r²SCAN on r²SCAN+rVV10 geometries predicts that a surface O atom (bonded to H and Si, and to B of the adsorbate; donating an H bond to O; 0.1 Å below the adsorbate-free surface's top heavy atom) beside intact adsorbed BBr3 on SiO2(101) (α-cristobalite, single SiOH: 4.9 nm⁻²) (coverage = 0.61/nm2) has a ground-state Bader charge of O of -1.57 e and a Bader charge on core-ionised O, counting the hole's positive charge of -1.02 e.

r²SCAN on r²SCAN+rVV10 geometries predicts that a surface O atom (bonded to 2 Ti, and to Hf of the adsorbate; 0.9 Å below the adsorbate-free surface's top heavy atom) beside reacted Hf(NMe2)4 (turned into C8H25HfN4 (with H from the slab, on O and Ti)) on hydroxylated anatase TiO2(001), with 4.7 terminal OH per nm² (coverage 0.78 per nm²) (remark: the real surface's full reconstruction is left out; other products may be lower) has a ground-state Bader charge of O of -1.19 e and a Bader charge on core-ionised O, counting the hole's positive charge of -0.75 e.

r²SCAN on r²SCAN+rVV10 geometries gives a surface O atom (bonded to 2 Hf, and to Cl of the adsorbate; 0.1 Å above the adsorbate-free surface's top heavy atom) beside reacted Cl2 (split into Cl (on O) and Cl (on Hf)) on clean monoclinic HfO2(-111) slab (coverage = 0.76/nm2) (remark: other products may be lower) a ground-state Bader charge of O of -0.91 e.

r²SCAN on r²SCAN+rVV10 geometries predicts that a surface O atom (bonded to Al, and to Si of the adsorbate; 0.5 Å above the adsorbate-free surface's top heavy atom) beside intact adsorbed Si2Cl6 on hydroxylated α-Al2O3 (0001) facet with bridge-bonded OH at a surface concentration of 15.3/nm² (coverage = 0.73/nm2) (remark: partly dissociated, with a bond stretched by over 18%; a bond of the surface opens) has a ground-state Bader charge of O of -1.61 e and a Bader charge on core-ionised O, counting the hole's positive charge of -0.93 e.

DFT-r2SCAN predicts that a H–Mg defect pair (H(i)–Mg(Zn)) in indium gallium zinc oxide (P2/m, monoclinic) (row-ordered Ga/Zn, charge state +1) has an atoms-in-molecules (AIM) charge of one oxygen atom 1.1 Å from the defect's center of -1.35 e, an atoms-in-molecules (AIM) charge of one oxygen atom 1.8 Å from the defect's center of -1.35 e, an atoms-in-molecules (AIM) charge of one oxygen atom 2.6 Å from the defect's center of -1.38 e, an atoms-in-molecules (AIM) charge of one oxygen atom 2.7 Å from the defect's center of -1.38 e, an atoms-in-molecules (AIM) charge of one zinc atom 2.7 Å from the defect's center of 1.33 e and an atoms-in-molecules (AIM) charge of one gallium atom 2.7 Å from the defect's center of 1.94 e.

r²SCAN on r²SCAN+rVV10 geometries gives an O atom (in CHO; bonded to C, and to Ir of the surface) of reacted HCHO (split into CHO (on Ir) and H (on Ir)) on uncovered (111) face of iridium (coverage = 0.98/nm2) (remark: other products may be lower) a ground-state Bader charge of O of -1.07 e, a Bader charge on core-ionised O, counting the hole's positive charge of -0.72 e and an increase in the adsorbate's Bader electron population with the core hole (an overestimate of the charge transfer) of 0.82.

r²SCAN on r²SCAN+rVV10 geometries predicts that a surface O atom (bonded to H and Zr, and to Hf of the adsorbate; 1.0 Å above the adsorbate-free surface's top heavy atom) beside reacted HfCp(NMe2)3 (turned into C11H24HfN3 (with H from the slab, on O)) on OH-terminated m-ZrO2(-111) (4.5 bridging OH nm⁻²) (coverage = 0.75/nm2) (remark: other products may be lower) has a ground-state Bader charge of O of -1.34 e and a Bader charge on core-ionised O, counting the hole's positive charge of -0.88 e.

DFT-r2SCAN gives a substitutional S impurity at the O site (S(O)) in beta-gallia (C2/m, monoclinic) (net charge 0, at the O lattice position having 3 Ga atoms 1.84 to 1.94 Å away) an O Bader charge averaged over 2 atoms located 3.2 Å from the center of the defect of -1.29 e.

DFT-r2SCAN gives a vacancy–Al defect pair (V(O)–Al(Zr)) in ordered Hf0.5Zr0.5O2 (Pc, monoclinic) (ferroelectric orthorhombic phase with alternating (001) planes of Hf and Zr, q = -1, at the O site neighboring 2 Hf at 2.12–2.24 Å and 2 Zr at 2.15–2.26 Å) (remark: the vacancy's electrons may be shared out unevenly) an O Bader charge averaged over 2 atoms located 2.9 Å from the center of the defect of -1.35 e, an atoms-in-molecules (AIM) charge of one hafnium atom 3.0 Å from the defect's center of 2.32 e, an atoms-in-molecules (AIM) charge of one oxygen atom 3.0 Å from the defect's center of -1.41 e, an atoms-in-molecules (AIM) charge of one oxygen atom 3.1 Å from the defect's center of -1.32 e, an atoms-in-molecules (AIM) charge of one oxygen atom 3.3 Å from the defect's center of -1.36 e and an atoms-in-molecules (AIM) charge of one oxygen atom 3.5 Å from the defect's center of -1.31 e.

DFT-r2SCAN gives a substitutional F impurity at the O site (F(O)) in cubic scandium(III) oxide (charge +1, atom: O with 4 Sc at 2.02 to 2.18 Å, 4.2 Å from the defect) a ground-state Bader charge of O of -1.37 e and a defect-induced change in the Bader charge on oxygen of 0.01 e.

r²SCAN on r²SCAN+rVV10 geometries predicts that a surface O atom (bonded to H and 2 Sn; donating an H bond to O; 0.7 Å below the surface's top heavy atom; one of 6 alike) of hydroxylated rutile SnO2(110), with 4.7 terminal OH and 4.7 bridging OH per nm² has a ground-state Bader charge of O of -1.30 e and a Bader charge on core-ionised O, counting the hole's positive charge of -0.83 e.

r²SCAN on r²SCAN+rVV10 geometries gives a surface O atom (bonded to Si, and to Hf of the adsorbate; level with the adsorbate-free surface's top heavy atom) beside the adsorbed product of the step O-H* + Hf(NMe2)4 → O-Hf(NMe2)3* + HNMe2 on Si0.5Ge0.5(100) surface with OH bound to the Si atom and H to the Ge atom of each dimer, on alternating sides of the row (coverage = 0.82/nm2) (remark: one random arrangement of the alloy; the product may have lower forms) a ground-state Bader charge of O of -1.50 e and a Bader charge on core-ionised O, counting the hole's positive charge of -0.88 e.

r²SCAN on r²SCAN+rVV10 geometries predicts that a surface O atom (bonded to H and Si, and to O of the adsorbate; donating an H bond to O; level with the adsorbate-free surface's top heavy atom) beside adsorbed atomic O on (0001) surface of 4H-SiC with every top-layer Si atom terminated by a single OH (coverage = 1.02/nm2) (remark: an idealized termination; at best metastable, as a reacted form is lower; less sure, as electrons probably drifted into a level that the hole pulls down) has a Bader charge on core-ionised O, counting the hole's positive charge of -0.64 e.

DFT-r2SCAN predicts that a vacancy–Mg defect pair (V(Zn)–Mg(Zn)) in zinc monoxide (charge -2, atom: O with 1 Mg at 1.88 Å and 2 Zn at 1.88 Å, 1.9 Å from the defect) has a ground-state Bader charge of O of -1.36 e and a defect-induced change in the Bader charge on oxygen of -0.09 e.

r²SCAN on r²SCAN+rVV10 geometries predicts that an O atom (bonded to 2 Si and Ti of the surface) of reacted O2 (split into 2 × O (on Si and Ti)) on bare C54-TiSi2(001) (coverage 0.64 per nm²) (remark: the thin slab distorts; the surface is metastable, as it has a lower form; other products may be lower) has a ground-state Bader charge of O of -1.60 e, a Bader charge on core-ionised O, counting the hole's positive charge of -0.99 e and an increase in the adsorbate's Bader electron population with the core hole (an overestimate of the charge transfer) of 0.41.